First-principles data

Q: What does HSE give for BeSiN2 [R-3m]?
A: The calculated minimum vertical gap between the valence and conduction bands is 6.46 eV.

Q: What does HSE give for Cd3SeS2 [Fdd2, #43]?
A: The calculated minimum vertical gap between the valence and conduction bands is 1.89 eV.

Task: estimate the HSE result for MgB2O4 [C2/c, #15].
Answer: calculated minimum vertical gap between the valence and conduction bands 9.00 eV

Q: What does r2SCAN+rVV10 give for BeCN2 [P6_3cm, #185]?
A: The calculated minimum vertical gap between the valence and conduction bands is 2.63 eV.

Task: estimate the r²SCAN result for LiZnMoO4F [Pnnm, #58] (spin polarisation off).
Answer: calculated minimum vertical gap between the valence and conduction bands 3.98 eV

Q: What does r2SCAN+rVV10 give for CaSn3Ta2O12 [C2/c, #15]?
A: The calculated minimum vertical gap between the valence and conduction bands is 2.82 eV.

Experimentally, LiCl (rock salt, Fm-3m) has a band gap of 9.4 eV (mostly low-temperature values).
Q: What does HSE give for LiCl [P63/mmc]?
A: The calculated minimum vertical gap between the valence and conduction bands is 7.74 eV.

Task: estimate the HSE result for vacancy-ordered double perovskite Rb2ZrI6 [Fm-3m].
Answer: calculated minimum vertical gap between the valence and conduction bands 2.54 eV and calculated fundamental gap including spin–orbit effects 2.33 eV

Task: estimate the r²SCAN result for Ba3MgTe4 [Pnma, #62].
Answer: calculated minimum vertical gap between the valence and conduction bands 1.92 eV

Task: estimate the r2SCAN+U result for La2CuNiO5 [C2/m, #12].
Answer: calculated minimum vertical gap between the valence and conduction bands 1.21 eV

Q: What does HSE give for PON [I212121]?
A: The calculated minimum vertical gap between the valence and conduction bands is 7.27 eV.

Task: estimate the r²SCAN result for YScHfO5 [I4/mmm, #139].
Answer: calculated minimum vertical gap between the valence and conduction bands 3.65 eV